First-principles data

1. Hf0.75Zr0.25O2:Ca (Pca2₁, 6.25% cation-site substitution, 3.12% of O sites vacant for charge balance), zero stress, one Hf23Zr7Ca2O62 SQS supercell, coherent switching, oxygen moving across the cation planes, Pbcm pathway: r2SCAN+rVV10 mean anion–cation relative displacement 0.699 Å, average effective charge carried by an anion during switching -2.00 e
2. monolayer SnGeSSe in the SnS structure (Ge, Se above, Sn, S below), off-centring reoriented along the zigzag axis, fixed polar-form cell: DFT (r2SCAN) (remark: not checked against measurements) energy measured from that of the polar phase 441.65 meV per 4-atom cell
3. interstitial O atom in the vicinity of the a-ZrO2/a-Al2O3 interface, distance to interface 2 = 3.2 Å, in a-ZrO2, CN(O) = 2 at q = +2, CN(Zr) = 3 at q = -2, EF - E_VBM(a-ZrO2) = 0, μ referenced to O2 molecules: DFT (r2SCAN) (remark: one site in one model; its depth differs with its charge; not checked against measurements) formation energy of the defect with charge q = +2 -0.12 eV
4. a-InGaZnO4 surface at a coverage of 6.9 OH/nm², band of the Ga-O stretch of O bonded to Al, Ga and In (mixed with the Al-O stretch of O bonded to Al, Ga and In; skeletal bend at In bonded to five O; one mode per cell) at the reacting site after the step O-H* + AlMe3 → O-AlMe2* + CH4, lateral cell size 1.2 nm²: rev-vdW-DF2 (remark: such values missed their lab check in r2SCAN+rVV10; one small patch, and a learned potential made the glass; the product may have lower forms) vibrational frequency in the harmonic approximation 743 cm^-1
5. clean La2O3(0001) (hexagonal polymorph), etch step HF(g) → F (on 1 La) + H (on 1 O) (HF splitting its H-F bond, starting over La and O), periodic slab with a lateral area of 1.20 nm²: r2SCAN+rVV10 (remark: not checked against measurements) product energy relative to the separated reactants -1.43 eV
6. 3C-SiC (F-43m), Au on Si's site, 3C polytype, charge +2, spin 1/2, about C3v symmetry, nucleus: Si with 4 C at 1.87 to 1.88 Å, 1.88 Å from the atom with the most spin, mean of 3 alike: hybrid DFT (HSE06) (remark: the isotropic part lacks core polarization) eigenvalue of A(²⁹Si) closest to zero 20.2 MHz, intermediate-magnitude principal value of the ²⁹Si hyperfine tensor 20.4 MHz, largest-magnitude principal component of A(²⁹Si) 21.0 MHz
7. a-InGaZnO (In:Ga:Zn = 3:2:1), In atom (bonded to 5 O; 3.20 Å from the defect) at an O vacancy (charge +2; the missing O was bonded to 2 In, 1 Ga and 1 Zn; nearest metals In at 2.5 Å, Zn at 2.5 Å, In at 2.6 Å, Ga at 3.1 Å and Ga at 3.1 Å): HSE06 on r2SCAN geometries (remark: such values missed their lab check, which had only other elements; a learned potential made the glass) C_Q (e²qQ/h) of ¹¹⁵In -162 MHz
8. amorphous indium zinc oxide with an atomic In:Zn ratio of 2:1, O atom (of a hydroxyl; neighbours Zn at 2.05 Å (which has 5 O), In at 2.20 Å (6 O); H at 0.969 Å; 0.97 Å from the defect) at interstitial H (charge +1; as a hydroxyl; nearest metals Zn at 2.4 Å, In at 2.6 Å, In at 2.8 Å, In at 2.8 Å and In at 3.4 Å): HSE06 on r2SCAN geometries (remark: such values missed their lab check; a learned potential made the glass; includes a lasting rearrangement of the glass) ¹⁷O quadrupole coupling C_Q (eQV_zz/h) -6.75 MHz, EFG tensor asymmetry 0.69
9. a-SiC:H (42 at.% H, Si40C44H60), reaction Si-C + HCl → Si-Cl + H-C of one molecule with one Si-C bond, a single representative Si–C bond, 1.88 Å, whose attacked Si has 4 C nearest neighbours and whose leaving C has 2 H and 2 Si at angles of 107°, 108° and 111° to it, with the molecule next to the bond prior to reaction: r2SCAN+rVV10 (remark: the glass is a bond-switching model) QTAIM charge of the attacked Si center 2.72 e, leaving C Bader charge -1.42 e, Bader charge on the Cl atom of the molecule -0.38 e, Bader charge on the transferred H atom 0.33 e
10. zinc-blende BP, N at an interstitial site, in the q = -1 charge state: DFT (r2SCAN) (remark: rough, as an atom is too loosely held to be harmonic) minimum principal value of the onsite force-constant tensor Φii of the nitrogen atom 1.3 eV/Å², intermediate principal value of the onsite force-constant tensor Φii of the nitrogen atom 9.9 eV/Å², largest eigenvalue of the on-site force-constant matrix of N 81.3 eV/Å²
11. gas-phase oxidative addition NbHCp2 + NH3 → NbH2(NH2)Cp2: ωB97M-V//ωB97X-D3(BJ) singlet-path transmission coefficient κ (Eckart tunneling, highest TS, 100 °C) 3.4, singlet-path transmission coefficient κ (Eckart tunneling, highest TS, 200 °C) 2, singlet-path transmission coefficient κ (Eckart tunneling, highest TS, 300 °C) 1.6, singlet-path transmission coefficient κ (Eckart tunneling, highest TS, 400 °C) 1.4
12. a free-standing (111) film of 6 cation layers cut from monoclinic (P21/c) Hf0.5Zr0.5O2, Hf and Zr in alternate planes, bare, doped with 1 Ge for Hf per 49 Å² cell, dopants in the second cation layer: r2SCAN+rVV10 (remark: not checked against measurements) mean bond-vector displacement upon doping in cation plane 1 from the face nearest the dopants 0.17 Å, mean bond-vector displacement upon doping in cation plane 2 from the face nearest the dopants 0.23 Å, mean bond-vector displacement upon doping in cation plane 3 from the face nearest the dopants 0.09 Å, mean bond-vector displacement upon doping in cation plane 4 from the face nearest the dopants 0.03 Å, mean bond-vector displacement upon doping in cation plane 5 from the face nearest the dopants 0.01 Å, mean bond-vector displacement upon doping in cation plane 6 from the face nearest the dopants 0.01 Å
13. gaseous SeH(NCO), name: hydrido(isocyanato)selenium: binary-encounter-Bethe (BEB) theory on G0W0 levels//ωB97X-D3(BJ) (remark: not checked against measurements) electron energy at the ionization cross section maximum 77 eV
14. interstitial C near the interface of Al2O3 on 4H-SiC(0001), 5.4 Å into the 4H-SiC from interface 2, the C face, (000-1), of 4H-SiC against Al2O3, bonded to 1 C + 2 Si at charge +2, bonded to 4 Si at charge -2: TASK (remark: one site in one model; its depth differs with its charge; the same calculation in HSE06 missed its lab check) (+2/+1) charge transition level above the VBM of 4H-SiC 0.68 eV, (0/-1) charge transition level above the VBM of 4H-SiC 2.29 eV
15. short-circuited Pt(111)/Hf0.5Zr0.5O2(111)/Pt(111) capacitor with the film in the ferroelectric Pca2_1 phase, 6 cation planes thick, ordered alloy, fcc Pt strained to fit the film, abrupt single-domain model, polarization counted from cubic fluorite, with 1/2 N added for each outermost cation at its top interface, polarized away from the top interface, planes counted from the interface that the polarization points away from: r2SCAN+rVV10 (remark: not checked against measurements; an electrode reconstructed) DOS at the Fermi level in cation layer 1 0.012 per eV per cation, DOS at the Fermi level in cation layer 2 0.00077 per eV per cation, DOS at the Fermi level in cation layer 3 4.9e-05 per eV per cation, DOS at the Fermi level in cation layer 4 0.00012 per eV per cation, DOS at the Fermi level in cation layer 5 0.0023 per eV per cation, DOS at the Fermi level in cation layer 6 0.031 per eV per cation
16. gaseous VOBr2, name: dibromooxovanadium: binary-encounter-Bethe (BEB) theory on G0W0 levels//ωB97X-D3(BJ) (remark: not checked against measurements) Maxwell-averaged electron ionisation rate coefficient ⟨σv⟩ at Te = 2 eV 3e-16 m³/s, Maxwell-averaged electron ionisation rate coefficient ⟨σv⟩ at Te = 3 eV 2.8e-15 m³/s, Maxwell-averaged electron ionisation rate coefficient ⟨σv⟩ at Te = 5 eV 1.9e-14 m³/s, Maxwell-averaged electron ionisation rate coefficient ⟨σv⟩ at Te = 10 eV 9.5e-14 m³/s
17. bare ZrN(100) surface, ordered monolayer of the thiol C4H10S (R-SH → RS* + ½ H2, R = butyl), 3.18 × 10¹⁴ molecules/cm², 1 per cell: optB88-vdW on rev-vdW-DF2 geometries (remark: this kind of calculation missed its lab check; such changes were mostly too negative; noisy by about 0.05 eV) change in work function after coating (Δφ) 0.82 eV
18. CH3CH2OH(a) → CH3CHOH(a) + H(a) on the Mo(110) surface with a preadsorbed iodine density of 5.3 atoms/nm², simulation cell of 1.12 nm² in the surface plane: harmonic transition-state theory on rev-vdW-DF2 (remark: this method missed its lab check on clean surfaces' barriers; the barrier may be too high, as the path starts above the reactants' lowest state) log10 of the reactive sticking coefficient at 300 °C, neglecting site blocking by the layer -5.6
19. hydroxylated monoclinic HfO2(-111), with 2.3 terminal OH and 2.3 bridging OH per nm², reaction O-H* + O-Sn(NMe2)3* → (O)2Sn(NMe2)2* + HNMe2 (later ligand exchange; following O-H* + Sn(NMe2)4 → O-Sn(NMe2)3* + HNMe2; the grafted Sn is bonded to two O of the surface), 1.31 nm² cell: r2SCAN+rVV10 (remark: this method missed its lab check on barriers) activation energy barrier (Ea) 1.15 eV, reverse reaction barrier relative to the adsorbed product state 0.42 eV
20. interstitial O atom in the vicinity of the a-HfO2/a-In2O3 interface, 5.0 Å from interface 2 in a-In2O3, coordinated by 2 In and 1 O in the +2 charge state and by 3 In in the -2 charge state: hybrid DFT (HSE06) (remark: one site in one model) integrated spin density in charge state -2 0.00 μB, shortest interatomic distance from the O atom to a bonded neighbour, In, charge state -2 2.122 Å, IAO-based partial atomic charge on O at total charge -2 -0.83 e
21. MgZnO2 (Pmc21), Na atom occupying a Zn lattice site, ordered alloy, elemental reference states for all atomic chemical potentials: rev-vdW-DF2 with HSE06 band edges (remark: not checked against measurements) defect formation energy with EF halfway between the VBM and CBM 1.61 eV, most stable charge state with the Fermi level at midgap -1 e
22. HCHO(a) → CH2(a) + O(a) on Rh(111) precovered with 1.3 hexafluoroacetylacetonato ligands/nm², 1.57 nm² cell, hfac: hexafluoroacetylacetonate: harmonic transition-state theory on r2SCAN+rVV10//rev-vdW-DF2 (remark: the same calculation in rev-vdW-DF2 missed its lab check on clean surfaces' barriers; any barrier to entering the layer is left out; the slab's lower magnetic state isn't used) log10 of the reactive sticking coefficient at 300 °C, neglecting site blocking by the layer -1.5
23. monoclinic ZrO2, Nb atom occupying a Zr lattice site adjacent to a C atom occupying an O lattice site, lowest formation energy configuration for each q: DFT (r2SCAN) (remark: the supercell may bias an open shell's anisotropy; not checked against measurements) algebraically smallest eigenvalue of Pij, the elastic dipole tensor, in the -2 charge state with EF at the valence-band edge (positive if the crystal expands) 1.8 eV, middle principal elastic dipole moment at charge -2, Fermi level at VBM (sign convention: positive expands the crystal) 3.6 eV, largest principal value of the elastic dipole tensor in charge state -2 with the Fermi level at the VBM (positive for lattice expansion) 12.0 eV
24. interstitial N in a stack of amorphous HfO2 and amorphous SiO2 between TiN(001) electrodes with 1.7 more O per nm², in the electrode's outer plane at interface 2 (with the amorphous SiO2), 8.6×10¹³ per cm²: LAK (remark: one site in one model) charge state of the N atom by Bader charge partitioning -1.23 e
25. zinc-blende GaP (F-43m), Ni on Ga's site, net spin 2 μB at charge -1 and 1 μB at charge -2: r2SCAN + one-dimensional multiphonon theory with HSE06 coupling (remark: from an extrapolated curve; other routes probably dominate; such values missed their lab check badly, and real capture can be far faster) direct NMP electron capture cross section, 300 K, charge state -1 6.1e-20 cm²
26. bare wurtzite ZnO(10-10), Si atom (in SiH2; bonded to 2 H, and to 2 O of the surface) of the adsorbed product of the step SiH3* → SiH2* + H* (earlier: SiH3(NiPr2) dissociates at its bond to NiPr2), coverage 0.75 per nm²: HSE06 ΔSCF on r2SCAN+rVV10 geometries (remark: its lab check passed, but had no case like this; the product may have lower forms) Si 2p3/2 core ionization energy (relative to the vacuum level of the surface with no adsorbate, calibrated using one experimental peak) 106.59 eV
27. cubic diamond (C), substitutional In impurity, charge +1, spin 1, about C3v symmetry, nucleus: C with 3 C at 1.48 to 1.50 Å and 1 In at 1.93 Å, with the most spin, mean of 3 alike: r2SCAN on HSE06 geometries (remark: in a test radical the isotropic part was over 25% off the all-electron value) A_iso(¹³C) 29.1 MHz, axial component b of the carbon-13 hyperfine tensor (A∥ = a + 2b) 19.9 MHz
28. amorphous indium zinc oxide with an atomic In:Zn ratio of 1:3, O atom (of a hydroxyl; neighbours Zn at 2.03 Å (which has 5 O), Zn at 2.19 Å (3 O), Zn at 2.19 Å (5 O); H at 0.977 Å; 0.98 Å from the defect) at interstitial H (charge -1; as a hydroxyl; nearest metals Zn at 2.5 Å, Zn at 2.6 Å, Zn at 2.7 Å, Zn at 2.7 Å and Zn at 2.8 Å): HSE06 ΔSCF on r2SCAN geometries (remark: a learned potential made the glass; it may ionize in a larger cell; metals trap two of the electrons, and in HSE06 such forms are almost never as stable as charge +1; includes a lasting rearrangement of the glass; without the cell's charged background, about 0.2 eV higher per unit of positive charge) oxygen 1s core-level binding energy minus its mean value in the film without defects 0.99 eV
29. amorphous SiOₓ with x = 1.75 (modelled as Si40O70), one triplet O2 molecule, at one cell's bottleneck, in a ring of 7 Si and 6 O atoms, centred 2.16 Å from the nearest atom of the undisturbed glass, closest contact O to O 2.48 Å: transition-state theory on r2SCAN+rVV10 (remark: not checked against measurements; the glass is a bond-switching model; the search can miss sites where the gas takes an electron or reacts; uncertain by an order of magnitude or more; a real film may be far more permeable) common logarithm of that cell's permeation coefficient in mol/(m s Pa) for a dilute gas at 200 °C -24.5, common logarithm of that cell's permeation coefficient in mol/(m s Pa) for a dilute gas at 400 °C -21.7, common logarithm of that cell's permeation coefficient in mol/(m s Pa) for a dilute gas at 900 °C -18.9
30. amorphous gallium zinc oxide with an atomic Ga:Zn ratio of 5:1, O atom (bonded to 2 Ga and 1 Zn; 3.82 Å from the defect) at an O vacancy holding two H (charge 0; as two H on metals; the missing O was bonded to 3 Ga; nearest metals Ga at 1.8 Å, Ga at 2.1 Å, Ga at 2.2 Å, Ga at 3.1 Å and Zn at 3.4 Å): LAK on r2SCAN geometries (remark: such values missed their lab check; a learned potential made the glass) ¹⁷O quadrupole coupling C_Q (eQV_zz/h) 5.33 MHz
31. tetragonal SrTiO3 (I4/mcm), Na on Sr's site, charge -1, atom: Sr with 12 O at 2.65 to 2.88 Å, 3.9 Å from the defect: r2SCAN ΔSCF (remark: such values missed their lab check, which had only other elements) ΔEB(Sr 3d) relative to the perfect crystal 0.05 eV, Sr 3d BE shift due to initial-state effects, relative to the perfect lattice 0.05 eV, ΔEB(Sr 3d) due to final-state effects (vs. the pristine host) 0.00 eV
32. zinc-blende InP, diffusion of interstitial Pd, path: the lowest for long-range travel, charge 0: hybrid DFT (HSE06) migration barrier Em 0.59 eV